Calculated properties

NaB6 (space group Cmmm) was studied in DFT (r2SCAN), where its net magnetic moment equals 0.00 μB per atom.
Mg7Pt8Tl (space group P4/mmm) was studied in DFT (r2SCAN), where its net magnetic moment equals 0.00 μB per atom.
Ge4Se7F2 (space group C2) was studied in HSE06+D3, where its net magnetic moment equals 0.00 μB per atom.
Within DFT (r2SCAN), platinum monogermanide (space group Cmc2_1) is found to have a net magnetic moment of 0.00 μB per atom.